Simulation summary

DFT-LDA run on C9H6CrO3 (P2_1/m), under an applied pressure of 1 GPa finished: theoretical smallest direct gap = 3.206 eV
DFT-LDA run on ZrMo3Se6Te2 (P3m1) finished: density of states within about 0.4 eV of the Fermi level = 0.582 states/eV per atom
r²SCAN+rVV10 run on C4H9PO4S (Pc) finished: formation energy = -0.50 eV per atom
HISS+SOC run on SrCuSn (P6_3/mmc) finished: theoretical band gap = 0.00 eV
evGW0@PBEsol run on Ge2SeTe, sheet finished: theoretical smallest direct gap = 1.035 eV
vdW-DF run on ScSeF (Pmmn) finished: theoretical band gap = 0.99 eV
HISS+SOC run on AgAu2In (Cmc2_1) finished: density of states within about 0.2 eV of the Fermi level = 0.220 states/eV per atom
DFT (PBEsol) run on Cs2TlAs (Amm2) (remark: without LO-TO splitting) finished: highest zone-center phonon frequency = 152 cm⁻¹
MACE-MPA-0 (machine-learned potential) run on BaYAgSe3 (Cmcm), -1% biaxial strain in the (001) plane finished: energy relative to the unstrained cell = 1.666 meV/atom, mean in-plane stress, positive in tension = -0.990 GPa
DFT (r2SCAN) run on Sc3RhCo2 (I4/mmm), I4/mmm order with 56% unlike pairs finished: net magnetic moment = 0.12 μB per atom
HSE06@PBE run on K2PtBr6 (P4/mnc), (001) biaxial strain, ε_∥ = +2.25%, ε_⊥ = 0 finished: theoretical band gap = 2.41 eV
rVV10 run on C22F14 (C2/m), at 2 GPa (remark: without LO-TO splitting) finished: highest zone-center phonon frequency = 2245 cm⁻¹
PET-MAD-S 1.6+D3(BJ) (machine-learned potential) run on ScAg2BiS4 (P2/m) finished: shear modulus (Hill average) = 19.82 GPa, Young's modulus (Hill average) = 54.54 GPa, Poisson's ratio (Hill average) = 0.376, longitudinal speed of sound in a polycrystal = 4.057 km/s, transverse speed of sound in a polycrystal = 1.811 km/s, elastic Debye temperature = 222.2 K
hybrid DFT (HSE06) run on Rb6Bi2SC4O16 (Fd-3) (remark: doubtful: it includes the strain energy of another functional's geometry) finished: formation energy = -1.48 eV per atom
DFT (r2SCAN) run on ZnCd3Te4 (Pm-3m) finished: formation energy = -0.33 eV per atom
MACE-MPA-0 (machine-learned potential) run on Ta3Ir4Ti (P4/mmm) finished: formation energy = -0.66 eV per atom
rev-vdW-DF2 run on CdSe (P6_3/mmc) finished: shear modulus (Hill average) = 12.89 GPa, Young's modulus (Hill average) = 35.61 GPa, Poisson's ratio (Hill average) = 0.381 [expt.: CdSe (P63mc): shear modulus 15.3 GPa, Young's modulus 50 GPa, Poisson's ratio 0.37]
AM05 run on Ca4H6BrCl (C2/m), +3% uniaxial strain along [010] finished: mean electron effective mass = 0.69 electron masses
DFT (r2SCAN) run on CaLiP (P6_3/mmc) finished: mean electron effective mass = 0.52 electron masses
SOGGA11 run on Ti5Pb (Cmmm) finished: formation energy = -0.12 eV per atom
EAM (force field) run on W3Mo3Pt2 (P-4m2), -1.2% biaxial strain in the (001) plane finished: energy relative to the unstrained cell = 1.422 meV/atom, mean in-plane stress, positive in tension = -1.162 GPa
DFT-LDA run on Sc2MnNi3 (Cmmm), +0.8% uniaxial deformation along [001] finished: theoretical band gap = 0.00 eV
PET-OMat-S (machine-learned potential) run on Rh4Ni (R-3m) finished: bulk modulus = 232 GPa
PET-OMat-S (machine-learned potential) run on InGa3P2Sb2 (Cmm2), Cmm2 ordering finished: volume = 26.7 Å³ per atom